DFT results

At the DFT (PBE) level, rocksalt titanium nitride (under 9 GPa) (remark: without LO-TO splitting) shows a top zone-centre optical mode of 540 1/cm. According to DFT (LDA), monoclinic AgCuCr2Se4 (space group Cm, #8) (+2% (001) biaxial strain) has a calculated VBM–CBM gap of 0.00 eV.